First-principles data

- SrZrB<sub>2</sub>O<sub>6</sub> (R-3, No. 148): r2SCAN meta-GGA avg. Bader charge (Sr) 1.70 e, avg. Bader charge (Zr) 2.77 e, avg. Bader charge (B) 2.42 e, avg. Bader charge (O) -1.55 e
- C18H16ClN3O2 (P-1): r2SCAN+rVV10 avg. Bader charge (C) 0.24 e, avg. Bader charge (H) 0.07 e, avg. Bader charge (O) -1.19 e, avg. Bader charge (N) -0.93 e, avg. Bader charge (Cl) -0.26 e
- PdNiF<sub>5</sub> (P-1, No. 2): r2SCAN+U avg. Bader charge (Ni) 1.51 e, avg. Bader charge (Pd) 1.62 e, avg. Bader charge (F) -0.63 e
- NiLaSi<sub>3</sub> (Cmmm, No. 65): r2SCAN meta-GGA avg. Bader charge (La) 1.44 e, avg. Bader charge (Ni) -0.72 e, avg. Bader charge (Si) -0.24 e